Simulation summary

[DFT-r2SCAN] NpTlGeO₅ [C2/c]: total magnetic moment per atom = 0.00 μB per atom
[r2SCAN+U] CaMnO2Br [C2/m]: total magnetic moment per atom = 0.00 μB per atom
[r2SCAN+U+rVV10] KMnBr3 [Pnma]: total magnetic moment per atom = 0.00 μB per atom
[DFT-r2SCAN] Fe₆YGe₆ [Immm]: total magnetic moment per atom = 0.00 μB per atom
[r2SCAN+rVV10] CsGdSe2 [R-3m]: total magnetic moment per atom = 0.00 μB per atom
[r2SCAN+U] PuLi₂Cl₆ [P4₂/mnm]: total magnetic moment per atom = 0.44 μB per atom
[DFT-r2SCAN] AlV₃Hf₂ [R-3m]: total magnetic moment per atom = 0.00 μB per atom
[DFT-r2SCAN] AmCdBa₂O₆ [Fm-3m]: total magnetic moment per atom = 0.00 μB per atom
[DFT-r2SCAN] TiZrSc [Cmcm]: total magnetic moment per atom = 0.00 μB per atom
[r2SCAN+U] InMoF6 [R-3]: total magnetic moment per atom = 0.38 μB per atom
[DFT-r2SCAN] CuPd₃ [P6₃/mmc]: total magnetic moment per atom = 0.10 μB per atom
[r2SCAN+rVV10] Np₃AgTl₄S₈ [R-3m]: total magnetic moment per atom = 0.62 μB per atom